Simulation summary

r²SCAN ΔSCF on r²SCAN+rVV10 geometries gives a C atom (in C2H5Ga; bonded to 2 H, C and Ga) of the adsorbed product of the step O-H* + O-GaEt2* → (O)2GaEt* + C2H6 (earlier: GaEt3 binds at O-H and loses Et as C2H6) on SiO2 (amorphous, 4.1 surface OH per nm²) (coverage 0.69 per nm²) (remark: not checked against measurements; one small patch, and a learned potential made the glass; the surface is metastable, as it has a lower form; the product may have lower forms) a core-level C 1s binding-energy shift (relative to C bonded to 2 H, C and Ga in gaseous GaEt3) of 1.02 eV, an initial-state part of the C 1s shift (relative to C bonded to 2 H, C and Ga in gaseous GaEt3) of 1.52 eV and a final-state (screening) part of the C 1s shift (relative to C bonded to 2 H, C and Ga in gaseous GaEt3) of -0.50 eV. DFT-HSE06 gives the lithium–aluminum complex (LiZn–AlZn) in monoclinic IGZO (No. 10) (with its cations ordered, in its lowest form at each charge) (remark: not checked against measurements) a change in defect formation energy at -1.5% volumetric strain under hydrostatic deformation, charge state 0 of -141 meV, a change in defect formation energy at +1.5% volumetric strain under hydrostatic deformation, charge state 0 of 128 meV, a formation enthalpy change of the defect in charge state 0 with -2% equibiaxial strain in the (001) plane of -136 meV, a formation enthalpy change of the defect in charge state 0 with +2% equibiaxial strain in the (001) plane of 93 meV, a formation energy change ΔE_form of the defect in charge state 0 (uniaxial stress ∥ [100], -1% strain) of -23 meV and a formation energy change ΔE_form of the defect in charge state 0 (uniaxial stress ∥ [100], +1% strain) of 22 meV.